With PET-OMat-S (machine-learned potential), we obtain for cubic intermetallic MgEu in Pm-3m, #221 (-1% uniaxial strain along [001]) a volume of 31.9 Å³/atom.

Calculations on orthorhombic Sn3GeO8 in Immm, #71 with SevenNet-l3i5 (machine-learned potential) yield a volume of 11.9 Å³/atom.